Computed values

Y2NBi in P4/nmm, (100) surface, 9.0 Å film; PBEsol; surface energy σ: 1.10 J/m2
Hf$_3$MnSn$_2$Zr$_3$ in P-62m; SCAN+rVV10; N(E) within ~0.4 eV of E$_F$: 0.959 states/eV per atom
cobalt arsenic sulfide in Pca2$_1$, Ge incorporated on the As sublattice, 1 in 8; HSE06; calculated largest E$_g$ near the Fermi energy: 1.433 eV; calculated energy separation between the highest filled and lowest empty states: 0.000 eV; vs lab value: undoped CoAsS (cobaltite, Pca21): band gap = 0.6 eV (298 K)
AcLi$_2$NaP$_2$ in P-3m1, Sr incorporated on the Ac sublattice, 11.1% Sr; r2SCAN; lattice parameter a: 4.403 Å; c-axis length: 7.248 Å; ⟨d⟩ from the doped site to its 6 NNs: 3.200 Å; change in average atomic volume: -0.206 %
AsIn$_4$Sb$_3$ in P-1; HISS; N(E) within ~0.4 eV of E$_F$: 0.448 states/eV per atom
InBN2 in I-42d; M08-SO; calculated largest E$_g$ near the Fermi energy: 5.843 eV; calculated energy separation between the highest filled and lowest empty states: 5.843 eV
Al$_4$BaGe$_4$Sr in Cmmm; SOGGA11; formation energy per atom: -0.56 eV/atom
Co$_4$Fe$_5$TiVW in P1; PBEsol; N(E) within ~0.4 eV of E$_F$: 1.249 states/eV per atom; spin polarisation in the vicinity of the Fermi level: -18.67 %; largest on-site spin moment: 1.141 μB; excess enthalpy over a mechanical mixture of R3m TiVWCo$_9$ and R3m TiVWFe$_9$: 0.573 meV per atom